[LDA] BiPtS (P2₁3), (001) face, 12.6 Å film: work function Φ = 4.8 eV
[GGA-PBEsol] Mg₆Pd₅Sn (Immm), (001) face, 13.3 Å film: work function Φ = 4.0 eV
[HSE] CaMgGa2Al (I-4m2), (100) surface, 6.4 Å film: work function Φ = 3.8 eV
[r²SCAN] LaZrSi (P4/nmm), (100) surface, 6.4 Å film: work function Φ = 3.4 eV
[r²SCAN] AsBaPt₂Sb (P2₁/m), (010) face, 4.6 Å film: work function Φ = 3.3 eV
[r²SCAN] In₂LaPd₄, (101) slab, about 9 Å thick (on the ordered crystal's own axes): work function Φ = 4.4 eV
[r2SCAN+rVV10] PS₂Se₃Y₆ (C2/m), (010) face, 5.9 Å film: work function Φ = 2.6 eV
[MS-PBEl] AlY₄Zn, (101) slab, about 10 Å thick, with Sc for the outermost Y: work function Φ = 3.1 eV
[GGA-PBEsol] CuK₂S₄V (Fddd), (100) face, 6.7 Å film (remark: doubtful): work function Φ = 4.0 eV
[GGA-PBEsol] FeNb₂S₆ (C2/m), 2D sheet, 1 layer: work function Φ = 5.7 eV
[WC] AgAlY (P6̄2m), (101̄0) face, 6.2 Å film: work function Φ = 2.5 eV
[r²SCAN] CuPd₈Si₂ (Immm), (001) face, 5.7 Å film: work function Φ = 5.2 eV